Simulation summary

r2SCAN+SOC run on tetragonal Pd₂CuIn(100) slab (I4/mmm, tetragonal), 4.1 Å slab (remark: doubtful) finished: density of states within about 0.2 eV of the Fermi level = 0.361 states/eV per atom
PET-OMAD-S (machine-learned potential) run on trigonal TaMoCN (P3m1, trigonal), V_Mo[0] defect (site 2 of 2), vs. pure elements, 32 atoms/cell finished: formation energy = 3.46 eV
GGA-PBEsol run on orthorhombic ordered Hf₀.₂₅Zr₀.₅Ti₁.₂₅N (Pmm2, orthorhombic), C_N defect (next to 1 Hf and 5 Ti), 1-in-12 replacement finished: density of states within about 0.4 eV of the Fermi level = 0.537 states/eV per atom
GGA-PBEsol run on monoclinic TiMnO₄(001) slab (P2/c, monoclinic), 7.3 Å slab (remark: not the ground state) finished: electron affinity = 5.87 eV
HSE06 hybrid DFT run on Fe2Si (P-62m), (10-10) surface, 5.6 Å film finished: net magnetic moment = 1.76 μB per atom
MVS run on HfNb2WN4 (P-6m2), (11-20) surface, 7.4 Å film finished: density of states within about 0.2 eV of the Fermi level = 0.350 states/eV per atom
GGA-PBEsol run on monoclinic Sc₄GaAl₂N₇ (Cm, monoclinic), Ti_Sc defect (site 3 of 4), 1-in-12 replacement finished: calculated widest gap near the Fermi level = 0.595 eV, calculated gap between filled and empty levels = 0.000 eV
GGA-PBEsol run on orthorhombic Mg₂YPd(001) slab (Cmcm, orthorhombic), 16.5 Å slab finished: surface energy = 1.01 J/m²
DFT-LDA run on monoclinic KCl₂(010) slab (C2/m, monoclinic), 4.3 Å slab finished: electron affinity = 3.63 eV
GGA-PBEsol run on tetragonal ordered Mg₀.₂Cd₀.₈S₀.₆Te₀.₄(100) slab (I4̄m2, tetragonal), 8.6 Å slab finished: electron affinity = 4.14 eV
r2SCAN meta-GGA run on cubic ThIrBi(110) slab (F4̄3m, cubic), 9.6 Å slab finished: calculated smallest direct gap = 0.148 eV
HSE06 hybrid DFT run on ScBi2InO6 (R3) finished: calculated widest gap near the Fermi level = 4.306 eV, calculated gap between filled and empty levels = 4.306 eV
PET-OMAD-S+D3(BJ) (machine-learned potential) run on orthorhombic ordered HfS₀.₅Se₁.₅ (Pmn2₁, orthorhombic) finished: formation energy = -1.40 eV per atom
HSE06 hybrid DFT run on rhombohedral TaNbW₂C₃ (R3m, rhombohedral), Si_C defect (site 3 of 3), 1-in-12 replacement finished: density of states within about 0.4 eV of the Fermi level = 0.345 states/eV per atom
r2SCAN+SOC run on tetragonal WIr₈ (I4/mmm, tetragonal), Ag_Ir defect (next to 11 Ir and 1 W), 1-in-24 replacement finished: density of states within about 0.4 eV of the Fermi level = 0.742 states/eV per atom
r2SCAN+SOC run on tetragonal ZrTiAs (I4/mmm, tetragonal) finished: density of states within about 0.4 eV of the Fermi level = 0.560 states/eV per atom
PET-OMat-S (machine-learned potential) run on HfCo3Al2 (P-3m1), Zn substituting for Co (next to 4 Al and 4 Hf), 1 in 18 finished: substitution energy = 1.15 eV
r2SCAN+rVV10 run on cubic ytterbium dialuminide (Fd3̄m, cubic), Cd_Al defect, 1-in-16 replacement finished: substitution energy = 0.51 eV
vdW-DF3-opt2 run on hexagonal ditungsten trinitride finished: formation energy = -0.28 eV per atom
BEEF-vdW run on trigonal Fe₃Co₄Pd₃ (P3m1, trigonal), Cu_Pd defect (site 3 of 3), dopant: Cu, 16.7% finished: density of states within about 0.4 eV of the Fermi level = 1.051 states/eV per atom, spin polarisation near the Fermi level = -67.19 %, net spin moment of the cell = 31.51 μB, largest spin moment on one atom = 2.732 μB
HSE06 hybrid DFT run on trigonal Zr₂NiAu₃Al₂ (P3m1, trigonal) finished: density of states within about 0.4 eV of the Fermi level = 0.362 states/eV per atom
r2SCAN+rVV10 run on tetragonal NbSiSb (P4/nmm, tetragonal), Ga_Sb defect, 1-in-8 replacement finished: density of states within about 0.4 eV of the Fermi level = 0.240 states/eV per atom
r2SCAN+rVV10 run on Li2BrI (Cm), Cl substituting for Br (site 1 of 2), 1 in 12 finished: calculated widest gap near the Fermi level = 4.758 eV, calculated gap between filled and empty levels = 4.758 eV
r2SCAN+SOC run on NbWMo2 (F-43m) finished: density of states within about 0.2 eV of the Fermi level = 0.419 states/eV per atom, mean Fermi velocity = 7.292 10⁵ m/s